DFT results

formula, system, functional, remark, binding energy (positive if bound) relative to 2 separate atoms of interstitial H 7.0 Å into the Si (Fermi level at the VBM of Si) [eV], binding energy (positive if bound) relative to 2 separate atoms of interstitial H 7.0 Å into the Si (Fermi level at mid-gap of Si) [eV], binding energy (positive if bound) relative to 2 separate atoms of interstitial H 7.0 Å into the Si (Fermi level at the CBM of Si) [eV]
O vacancy with added 2 H near the interface of SiO2 on Si(001) (model 2), at a depth of 0.8 Å in the Si from interface 1, r2SCAN meta-GGA, one site in one model; not checked against measurements, 2.03, 2.79, 2.69